Computed values

Pca2_1 HfO2:(Gd,Ti) with 6.25% Gd and 3.12% Ti on the cation sublattice and 1.56% charge-compensating V_O on the O sublattice (no applied stress, Hf29Gd2TiO63 quasirandom supercell (one configuration), homogeneous reversal via polar-spacer layer interchange) was studied in LDA (remark: not checked against measurements), where its energy of the reversed state relative to the start, with the dopants left in place equals 9.8 meV per formula unit and its spontaneous polarization (half the charge switched along c) equals 51.9 μC/cm². Within r2SCAN+rVV10, polar o-HfO2 co-doped with cation-site Nb (3.12%) and anion-site N (1.56%) (no applied stress, Hf31NbO63N quasirandom supercell (one configuration), homogeneous reversal via polar-spacer layer interchange) (remark: not checked against measurements) is found to have an energy of the reversed state relative to the start, with the dopants left in place of 0.5 meV per formula unit and a spontaneous polarization (half the charge switched along c) of 54.6 μC/cm². Within PBEsol, polar orthorhombic ZrO2 with Ti substituting for 18.8% of the cations (no applied stress, Zr26Ti6O64 quasirandom supercell (one configuration), homogeneous reversal via polar-spacer layer interchange) (remark: not checked against measurements) is found to have an energy of the reversed state relative to the start, with the dopants left in place of -8.6 meV per formula unit and a spontaneous polarization (half the charge switched along c) of 47.7 μC/cm². Within PBEsol, polar o-Hf0.5Zr0.5O2 co-doped with cation-site Ga (6.25%) and anion-site F (3.12%) (no applied stress, Hf15Zr15Ga2O62F2 quasirandom supercell (one configuration), homogeneous reversal via polar-spacer layer interchange) (remark: not checked against measurements) is found to have an energy of the reversed state relative to the start, with the dopants left in place of 34.9 meV per formula unit and a spontaneous polarization (half the charge switched along c) of 47.7 μC/cm². (Zn, Ti)-codoped w-Al0.67Sc0.33N with Zn on 4.17% and Ti on 4.17% of cation sites (no applied stress, one quasirandom Al28Sc16Ti2Zn2N48 supercell, single-domain homogeneous reversal by way of the h-BN-type structure) was studied in PBEsol (remark: not checked against measurements), where its energy of the reversed state relative to the start, with the dopants left in place equals 6.9 meV per formula unit and its spontaneous polarization (half the charge switched along c) equals 105.5 μC/cm². Within r2SCAN, polar orthorhombic (Pca21) ZrO2 with Y on 6.25% of the cation sites, compensating vacancies on 1.56% of the O sites and uncompensated vacancies on 3.12% of the O sites (stress-free, one quasi-random Zr30Y2O61 cell, uniform polarization reversal with the polar and spacer layers swapping roles) (remark: not checked against measurements; an electronic state is unsure) is found to have an energy of the reversed state relative to the start, with the dopants left in place of 13.4 meV per formula unit and a spontaneous polarization (half the charge switched along c) of 49.3 μC/cm². Er-doped polar orthorhombic HfO2 (Pca2₁) with Er on 6.25% of cation sites and charge-compensating vacancies on 1.56% of O sites (no applied stress, Hf30Er2O63 quasirandom supercell (one configuration), homogeneous reversal via polar-spacer layer interchange) was studied in r2SCAN (remark: not checked against measurements), where its energy of the reversed state relative to the start, with the dopants left in place equals 14.9 meV per formula unit and its spontaneous polarization (half the charge switched along c) equals 47.5 μC/cm². Within LDA, Pca2_1 Hf0.5Zr0.5O2:(La,Y) with 3.12% La and 3.12% Y on the cation sublattice and 1.56% charge-compensating V_O on the O sublattice (no applied stress, Hf15Zr15LaYO63 quasirandom supercell (one configuration), homogeneous reversal via polar-spacer layer interchange) (remark: not checked against measurements) is found to have an energy of the reversed state relative to the start, with the dopants left in place of 19.3 meV per formula unit and a spontaneous polarization (half the charge switched along c) of 50.5 μC/cm². Within r2SCAN, polar orthorhombic Hf0.5Zr0.5O2 with Ti substituting for 6.25% of the cations ((111) film, +1% biaxial strain, Hf15Zr15Ti2O64 SQS cell, homogeneous polarization switching with polar and spacer layers interchanged) (remark: not checked against measurements) is found to have an energy of the reversed state relative to the start, with the dopants left in place of 0.0 meV per formula unit and a spontaneous polarization (half the charge switched along c) of 45.9 μC/cm². Fe-doped polar orthorhombic Hf0.5Zr0.5O2 (Pca2₁) with Fe on 6.25% of cation sites and charge-compensating vacancies on 1.56% of O sites (no applied stress, Hf15Zr15Fe2O63 quasirandom supercell (one configuration), homogeneous reversal via polar-spacer layer interchange) was studied in r2SCAN (remark: not checked against measurements), where its energy of the reversed state relative to the start, with the dopants left in place equals 13.3 meV per formula unit and its spontaneous polarization (half the charge switched along c) equals 46.3 μC/cm². polar orthorhombic Hf0.5Zr0.5O2 with Ti substituting for 3.12% of the cations (no applied stress, Zr16Hf15TiO64 quasirandom supercell (one configuration), homogeneous reversal via polar-spacer layer interchange) was studied in LDA (remark: not checked against measurements), where its energy of the reversed state relative to the start, with the dopants left in place equals 0.3 meV per formula unit and its spontaneous polarization (half the charge switched along c) equals 57.1 μC/cm². the polar Pca2₁ phase of ZrO2 with 3.12 cat.% La and 3.12 cat.% Nb (no applied stress, Zr30LaNbO64 quasirandom supercell (one configuration), homogeneous reversal via polar-spacer layer interchange) was studied in r2SCAN (remark: not checked against measurements), where its energy of the reversed state relative to the start, with the dopants left in place equals 0.6 meV per formula unit and its spontaneous polarization (half the charge switched along c) equals 50.3 μC/cm². ferroelectric Pca21-phase Hf0.25Zr0.75O2 with uncompensated V_O (3.12% of O sites) (no applied stress, Zr24Hf8O62 quasirandom supercell (one configuration), homogeneous reversal via polar-spacer layer interchange) was studied in r2SCAN+rVV10 (remark: not checked against measurements; an electronic state is unsure; a structure wasn't relaxed in its final electronic state), where its energy of the reversed state relative to the start, with the dopants left in place equals 13.8 meV per formula unit. ferroelectric Pca21-phase HfO2 with uncompensated V_O (3.12% of O sites) (Hf32O62 simulation cell under stress-free conditions, homogeneous 180° switching with the roles of the ferroelectric and spacer layers reversed) was studied in r2SCAN+rVV10 (remark: not checked against measurements), where its energy of the reversed state relative to the start, with the dopants left in place equals 14.8 meV per formula unit and its spontaneous polarization (half the charge switched along c) equals 54.7 μC/cm². Within PBEsol, wurtzite Al0.75Sc0.25N containing 8.33 at.% lanthanum relative to total cations (ε = -2% (biaxial), (0001) film, Al32Sc12La4N48 SQS supercell, collective wurtzite-to-wurtzite inversion via the layered-hexagonal geometry) (remark: not checked against measurements) is found to have an energy of the reversed state relative to the start, with the dopants left in place of 18.0 meV per formula unit and a spontaneous polarization (half the charge switched along c) of 120.6 μC/cm². polar orthorhombic Hf0.5Zr0.5O2 with Ge substituting for 6.25% of the cations ((111) film, +1% biaxial strain, Hf15Zr15Ge2O64 SQS cell, homogeneous polarization switching with polar and spacer layers interchanged) was studied in r2SCAN+rVV10 (remark: not checked against measurements), where its energy of the reversed state relative to the start, with the dopants left in place equals 0.4 meV per formula unit, its spontaneous polarization (half the charge switched along c) equals 41.4 μC/cm² and its spontaneous polarization (normal to the film) equals 23.9 μC/cm².